Computed values

LAK on r²SCAN geometries gives an In atom (bonded to 6 O; 3.37 Å from the defect) at interstitial H (charge -1; as H on metal; nearest metals In at 1.8 Å, In at 2.0 Å, Zn at 2.9 Å, Zn at 3.1 Å and In at 3.4 Å) in In-Zn-O in the amorphous phase (In:Zn at. ratio 2:1) (remark: such values missed their lab check, which had only other elements; a learned potential made the glass; usually not the lowest form at this charge) a nuclear quadrupole interaction constant C_Q(¹¹⁵In) of 93 MHz.
LAK on r²SCAN geometries gives an In atom (bonded to 6 O at 2.06 to 2.26 Å) in amorphous In-Ga-Zn oxide (In:Ga:Zn = 4:1:1) (defect-free, quenched sample 5) (remark: such values missed their lab check, which had only other elements; a learned potential made the glass) a nuclear quadrupole interaction constant C_Q(¹¹⁵In) of 210 MHz.
LAK on r²SCAN geometries gives an In atom (bonded to 6 O at 2.09 to 2.28 Å) in amorphous In-Ga oxide (In:Ga = 1:1) (defect-free, quenched sample 5) (remark: such values missed their lab check, which had only other elements; a learned potential made the glass) a nuclear quadrupole interaction constant C_Q(¹¹⁵In) of -119 MHz.
LAK on r²SCAN geometries gives an In atom (neighbours O at 2.16, 2.20, 2.23, 2.27 and 2.29 Å; H at 1.84 Å; nearest metal Ga at 3.13 Å; 1.84 Å from the defect) at interstitial H (charge -1; as H on metal; nearest metals In at 1.8 Å, In at 1.9 Å, Ga at 2.9 Å, Ga at 3.0 Å and Ga at 3.1 Å) in amorphous phase of In-Ga-Zn-O with 3:2:1 cation stoichiometry (remark: such values missed their lab check, which had only other elements; a learned potential made the glass; usually not the lowest form at this charge; includes a lasting rearrangement of the glass) a nuclear quadrupole interaction constant C_Q(¹¹⁵In) of -200 MHz and an asymmetry parameter η of the electric field gradient tensor of 0.38.